Calculated properties

When ordered In₀.₄Ga₀.₆As in I4̄m2 is calculated with GGA-PBEsol, the V/N is 24.8 Å³ per atom.
We ran GGA-PBE on the (010) facet of IrNiGe₂ in P2₁/m (3.6 Å thick film) and found that its density of states N(E) averaged over approximately EF ± 0.2 eV is 0.654 states/eV per atom.
When N substituting for O (site 4 of 5) in Mg2Zn3O5 in R3m (6.67% N) is calculated with PBE+D3, the computed largest gap near EF is 1.014 eV and the computed highest occupied to lowest unoccupied eigenvalue gap is 0.000 eV. Experimentally, Zn0.6Mg0.4O (alloy, wurtzite, P63mc) has an optical gap of 4.35 eV (film, 298 K, approximate, excitonic absorption edge, barrier layers, optical transmittance).
We ran rVV10 on Se substituting for Te in WZrS2Te2 in P-6m2 (1 in 8) and found that its substitutional energy is -0.62 eV.
We ran GGA-PBE on Bi on the Ge site (site 2 of 2) in HfZrGe₂O₈ in I4̄ (site fraction 1/4) and found that its total magnetic moment per cell is 0.957 μ_B and its largest on-site spin moment is 0.174 μ_B.
When CaAl₂PbSi in P3m1 is calculated with GGA-PBEsol (remark: doubtful: it includes the strain energy of another functional's geometry), the E_form is -0.13 eV atom⁻¹.
We ran GGA-PBE on SnGeSi₄O₁₂ in C2 and found that its E_mix (ref. GeSi₂O₆ and SnSi₂O₆, both C2) is 4.183 meV per atom.
When a neutral Si-on-C antisite in CSi7 in Amm2 (32-atom cell) is calculated with GFN1-xTB (tight binding), the density of states N(E) averaged over approximately EF ± 0.4 eV is 0.154 states/eV per atom.
We ran GGA-PBEsol on NaLiTa₂O₆ in R3 and found that its V/N is 11.3 Å³ per atom.
When Rb on the K site (14-fold site) in trigonal K₃NaCr₂O₈ (site fraction 1/6) is calculated with r²SCAN, the cell length a is 5.844 Å, the unit cell dimension c is 7.545 Å, the average distance from the dopant site to its nearest neighbor is 2.693 Å and the relative variation of the volume per atom is 1.536 %.
When WTi3C4 in R-3m is calculated with GGA-PBE, the V/N is 10.2 Å³ per atom.
When the (110) surface of Rb3BrI2 in P4/mmm (9.1 Å film) is calculated with RPBE+D3, the ionization potential (IP) is 4.93 eV.